DFT results

Task: estimate the r2SCAN result for pyrochlore V₂Lu₂O₇ (P = 6 GPa) (remark: doubtful: the average over energy may be far from the value at the Fermi level itself, and can even change the other way).
Answer: average DOS within approximately ±0.4 eV of the Fermi level 0.225 states/eV per atom

Task: estimate the GFN1-xTB (tight binding) result for Mo₄TaSe₁₀ in No. 1 (P = 1.5 GPa).
Answer: average DOS within approximately ±0.4 eV of the Fermi level 0.604 states/eV per atom

Task: estimate the LDA result for Pt₂Ta₂HfS₁₀ in No. 12 (P = 3 GPa).
Answer: average DOS within approximately ±0.4 eV of the Fermi level 0.296 states/eV per atom

Task: estimate the r2SCAN result for Sn3CGe2 in P-4m2.
Answer: average DOS within approximately ±0.4 eV of the Fermi level 0.125 states/eV per atom

Task: estimate the v2-sregTM result for Cr₄Ge₂CN in No. 164 (↑↓↑↓ spin stacking of (11-20) planes).
Answer: average DOS within approximately ±0.4 eV of the Fermi level 0.666 states/eV per atom and largest atomic spin magnetic moment 2.267 Bohr magnetons

Q: What does r2SCAN give for MoW₄TaP₆ in No. 156?
A: The average DOS within approximately ±0.4 eV of the Fermi level is 0.717 states/eV per atom.

Task: estimate the TASK result for VNb₁₅ in No. 65 (+6.75% shear deformation between [001] and [100]).
Answer: average DOS within approximately ±0.4 eV of the Fermi level 1.272 states/eV per atom

Q: What does r2SCAN give for MoNb₂Ta₃C₆ in No. 156?
A: The average DOS within approximately ±0.4 eV of the Fermi level is 0.379 states/eV per atom.

Q: What does HISS give for PtZnAg₈La₁₀ in No. 139?
A: The average DOS within approximately ±0.4 eV of the Fermi level is 0.675 states/eV per atom.

Task: estimate the LDA result for Al₃In₄N₂Sb₅ in No. 160.
Answer: average DOS within approximately ±0.4 eV of the Fermi level 0.144 states/eV per atom

Q: What does HISS give for RuIr₃Rh₄Mn₄Si₄ in No. 215?
A: The average DOS within approximately ±0.4 eV of the Fermi level is 0.107 states/eV per atom, the degree of spin polarisation around EF is 66.38 % and the largest atomic spin magnetic moment is 4.144 Bohr magnetons.

Q: What does r2SCAN+rVV10 give for Hf2TiNi4Ge4 in Immm?
A: The average DOS within approximately ±0.4 eV of the Fermi level is 0.400 states/eV per atom.

Q: What does r2SCAN+rVV10+SOC give for Co₆Hf₃B₃Si₂Ge in No. 42 (-1.5% equibiaxial strain in (001))?
A: The average DOS within approximately ±0.4 eV of the Fermi level is 0.433 states/eV per atom, the elastic strain energy is 6.944 meV per atom and the half-trace of the in-plane stress tensor (compression negative) is -6.535 GPa.

Q: What does HSE06 give for Y₃La₃P₂As₄ in No. 5?
A: The average DOS within approximately ±0.4 eV of the Fermi level is 0.060 states/eV per atom.

Task: estimate the PBEsol result for Ni₉TiZrY in No. 160 (-2% equibiaxial strain in (0001)).
Answer: average DOS within approximately ±0.4 eV of the Fermi level 1.049 states/eV per atom, elastic strain energy 11.82 meV per atom and half-trace of the in-plane stress tensor (compression negative) -7.762 GPa

Task: estimate the PBEsol result for Ni₇PdPtMn₃ in No. 47.
Answer: average DOS within approximately ±0.4 eV of the Fermi level 1.117 states/eV per atom, degree of spin polarisation around EF 9.57 % and largest atomic spin magnetic moment 3.288 Bohr magnetons

Q: What does PBEsol give for Ag₂O in No. 62?
A: The average DOS within approximately ±0.4 eV of the Fermi level is 0.243 states/eV per atom.

Q: What does HSE06 give for Ba2Ni3PtP8 in P-4m2?
A: The average DOS within approximately ±0.4 eV of the Fermi level is 0.261 states/eV per atom.

Task: estimate the SCAN+rVV10 result for FeLaMg₂Ba in No. 123 (Pmmm ordered phase).
Answer: average DOS within approximately ±0.4 eV of the Fermi level 0.810 states/eV per atom

Task: estimate the r2SCAN+rVV10 result for C₁₂H₁₂Br₄CuN₂ in No. 2 ((100) in-plane biaxial strain of +1.6%, no out-of-plane cell relaxation) (remark: doubtful: a missing or small moment may come from starting with too little spin, or none).
Answer: average DOS within approximately ±0.4 eV of the Fermi level 0.090 states/eV per atom

Q: What does rMS-RPBEl give for Zn₃Pb₄Te₇ in No. 160?
A: The average DOS within approximately ±0.4 eV of the Fermi level is 0.186 states/eV per atom.

Task: estimate the LDA result for AgPSe in Pnma (-0.8% biaxial strain in the (001) plane).
Answer: average DOS within approximately ±0.4 eV of the Fermi level 0.141 states/eV per atom

Task: estimate the WC result for GaPtTiLi in No. 215.
Answer: average DOS within approximately ±0.4 eV of the Fermi level 0.438 states/eV per atom and E − E(F-43m ordering) 250.5 meV per atom

Task: estimate the LDA result for VBr₃ in No. 12 (spin-unpolarized).
Answer: average DOS within approximately ±0.4 eV of the Fermi level 0.819 states/eV per atom